{"formula": "B- and P-doped silica glass with B:P:Si = 3:2:14 (simulated as Si28B6P4O75)", "case": "reaction P-O + HCl → P-Cl + H-O of one molecule with one P-O bond, at the transition state for a representative 1.56 Å P–O bond, attacked P coordinated by 4 O, leaving O by 1 P and 1 Si at 138° to the bond", "xc": "r²SCAN+rVV10", "remark": "the glass is a bond-switching model", "P–O distance (attacked atom to leaving atom) [Å]": 1.90, "d(P–Cl) between the attacked atom and the Cl from the molecule [Å]": 2.46, "internuclear distance r from the transferred H to the Cl of the attacking molecule [Å]": 1.78, "distance between the leaving-group oxygen and the transferring hydrogen [Å]": 1.03}